{"formula": "Pt3Ga", "sg": "P4/mbm", "case": "r2SCAN structure", "xc": "PBEsol + Boltzmann transport with a constant mean free path", "remark": "the same calculation in r2SCAN missed its lab check; the mean Hall coefficient's sign depends on the scattering that is assumed", "weak-field ordinary Hall coefficient at 295 K with the magnetic field along the a axis [×10⁻¹⁰ m³/C]": -2.78, "initial slope dρ_H/dB of the ordinary Hall resistivity at 295 K for B ∥ c (negative if electron-like) [×10⁻¹⁰ m³/C]": 0.306, "direction-averaged ordinary low-field Hall coefficient R_H at 295 K (negative for electrons) [×10⁻¹⁰ m³/C]": -1.75}
{"formula": "Al2O3-covered, arsenic-terminated In0.5Ga0.5As(001)", "case": "In atom (bonded to 3 As at 2.55 to 2.56 Å; 4.2 Å from the defect's centre; 5.7 Å into the In0.5Ga0.5As from the interface) at O on As's site with added H (charge +2; 3.0 Å into the In0.5Ga0.5As from the interface) in a stack", "xc": "HSE06 ΔSCF", "remark": "atoms' shifts narrowly missed their lab check; one small model of the interface; the alloy is an ordered stand-in", "In 3d BE shift vs. the same atom without the defect [eV]": 0.88}
{"formula": "bare Cu(111)", "case": "tricarbonyl(trimethylenemethane)ruthenium adsorbed on a full inhibitor layer of butylphosphonic acid (bound by BuPO3H2 → PC4H10O3* + ½ H2; 5.4 per nm²), 1.48 nm² cell", "xc": "r2SCAN+rVV10", "closest H···H contact between the adsorbed molecule and the inhibitor layer [Å]": 2.20, "h(Ru) of the precursor above the uppermost heavy atom of the unperturbed layer [Å]": 3.5, "net Bader charge of the adsorbed molecule [e]": 0.00}
{"formula": "aqueous half-reaction [SbOF2(OH)3]²⁻ + 2 H⁺ + 2 e⁻ ⇌ [SbF2(OH)3]²⁻ + H2O", "xc": "r2SCAN-D4/SMD//B3LYP-D4 with no outer waters", "remark": "the same calculation in ωB97M-V/SMD missed its lab check; the method's mean absolute error on like measurements is 0.26 V", "standard reduction potential vs. SHE [V]": 0.32}
{"formula": "Si(100)-2×1 saturated with coadsorbed NH2 and H (one pair per dimer, all NH2 on one side of the row)", "case": "reaction N-H* + Zr(NMe2)4 → N-Zr(NMe2)3* + HNMe2 (first ligand exchange), 1.18 nm² surface cell", "xc": "r2SCAN+rVV10", "final-state Zr–N bond length (new bond) [Å]": 2.07}
{"formula": "InGaZnO4 (amorphous, quench rate = 270 K/ps)", "case": "O atom (bonded to 2 In and 1 Ga; 3.76 Å from the defect) at an O vacancy (charge +2; the missing O was bonded to 2 In, 1 Ga and 1 Zn; nearest metals In at 2.3 Å, Zn at 2.5 Å, In at 3.0 Å, Ga at 3.3 Å and Ga at 3.4 Å)", "xc": "HSE06 on r2SCAN geometries", "remark": "such values missed their lab check; a learned potential made the glass; includes a lasting rearrangement of the glass", "C_Q (e²qQ/h) of ¹⁷O [MHz]": 5.40}
{"formula": "β-Ga2O3", "case": "Er replacing Ga (Er(Ga)), oct. Ga site, charge state 0", "xc": "r²SCAN", "distance of the erbium atom from its nominal lattice position [Å]": 0.13}
{"formula": "gaseous TeS2", "case": "name: tellurium disulfide", "xc": "binary-encounter-Bethe (BEB) theory on Hartree-Fock orbitals with an ωB97M-V threshold", "remark": "not checked against measurements", "Maxwellian electron-impact ionization rate coefficient at T_e = 2 eV [m³/s]": 5.9e-16, "Maxwellian electron-impact ionization rate coefficient at T_e = 3 eV [m³/s]": 4.2e-15, "Maxwellian electron-impact ionization rate coefficient at T_e = 5 eV [m³/s]": 2.3e-14, "Maxwellian electron-impact ionization rate coefficient at T_e = 10 eV [m³/s]": 1e-13}
{"formula": "initially clean amorphous HfO2 after adsorption of 5.0 HF/nm²", "case": "reaction HF(g) → HF(surface, split or whole), surface unit cell of 1.20 nm²", "xc": "rev-vdW-DF2//r2SCAN+rVV10", "remark": "not checked against measurements; a rebuilt layer, which a real surface needn't reach; one patch of a glass that a learned potential made", "cumulative average reaction energy up to this coverage, starting from zero [eV]": -1.68, "interval-averaged reaction energy (coverage from 2.5/nm² to the current coverage) [eV]": -1.39}
{"formula": "gas-phase dissociative electron attachment e⁻ + GeHMe2Cl → GeHMe2⁻ + Cl", "xc": "ωB97M-V//ωB97X-D3(BJ)", "remark": "not checked against measurements", "minimum energy thermochemically required for the reaction at 0 K [eV]": 3.11}
{"formula": "a Si dangling bond (backed by two C and one N) near the interface of nitrided SiO2 on 4H-SiC(11-20)", "case": "0.6 Å into the 4H-SiC from interface 1, total charge 0, reaction: Si-H + H′2 → Si-H′ + HH′", "xc": "HSE06 + transition-state theory with a kT/h prefactor", "remark": "one path at one site in one model; an end point may not be fully relaxed; this method missed its lab check", "log10 of the backward rate constant in s⁻¹, including ZPE correction, at 125 °C": -9.0, "log10 of the backward rate constant in s⁻¹, including ZPE correction, at 400 °C": 0.2}
{"formula": "4H-SiC", "sg": "P63mc", "case": "Sc replacing C (Sc(C)), lattice site of multiplicity 2 and Wyckoff letter b, bonded to 4 Si, bond lengths averaging 1.88 Å", "xc": "HSE06", "remark": "less sure for a partly filled d or f shell; a lower state may be missing; the host's gap may be too narrow; not checked against measurements", "(+2/+3) triple donor level above the valence band [eV]": 0.50, "(+2/+3) triple donor level below the conduction band [eV]": 2.64, "(+1/+2) double donor level above the valence band [eV]": 0.95, "(+1/+2) double donor level below the conduction band [eV]": 2.19}
{"formula": "an O vacancy near the interface of amorphous Al2O3 on amorphous InGaZn4O7", "case": "5.2 Å into the amorphous Al2O3 from interface 1, total charge +2, reaction: H in the O vacancy + H on a nearby anion → the vacancy + H2", "xc": "r2SCAN + harmonic transition-state theory", "remark": "one path at one site in one model; an end point may not be fully relaxed; may include a change elsewhere in the stack; more than one step, with one saddle converged; the products have a lower arrangement; only H's modes are counted, with one too many at the saddle; no tunnelling; not checked against measurements", "k_H/k_D for the reverse reaction at 125 °C": 0.9, "k_H/k_D for the reverse reaction at 400 °C": 1.0}
{"formula": "the gas-phase dissociation Zn(nBu)⁻ → Zn + nBu⁻", "xc": "ωB97M-V//ωB97X-D3(BJ)", "remark": "not checked against measurements", "dissociation energy at 0 K [eV]": 1.27}
{"formula": "alpha-Al2O3", "sg": "R-3c", "case": "vacancy of Al next to interstitial H, in its lowest form at each charge", "xc": "HSEsol", "remark": "the spin is unsure; the supercell may bias an open shell's anisotropy; not checked against measurements", "dE_f/dε for biaxial strain in the (001) plane, tension positive, q = 0 [meV/%]": -34, "lowest slope of formation energy vs. tensile strain among defect orientations, uniaxial stress along [100], charge 0 [meV/%]": -21, "strain sensitivity of the defect formation energy under [100] uniaxial tensile stress, signed maximum over orientations (q = 0) [meV/%]": 5}
{"formula": "surface reaction Ni(CH3CH(CH3)NCHCHNC(CH3)CH3)(ads) → Ni(ads) + CH3CH(CH3)NCHCHNC(CH3)CH3(ads) on NiAl(110), Al/Ni-terminated", "xc": "harmonic transition-state theory on optB88-vdW//rev-vdW-DF2", "remark": "the same calculation in rev-vdW-DF2 missed its lab check on barriers; an earlier saddle may be higher; the saddle is mainly another motion than the bond's breaking", "log10 k_fwd (s⁻¹) at 200 °C": 4.5, "log10 k_fwd (s⁻¹) at 300 °C": 5.7, "log10 k_fwd (s⁻¹) at 400 °C": 6.6, "log₁₀(k_−1/s⁻¹), reverse step, per site with θ = 1 for each reacting adsorbate, T = 300 °C": 9.6}